When Ba3Pd2Sb4 (C2/m) is calculated with r2SCAN+rVV10, the bulk elastic modulus is 51 GPa.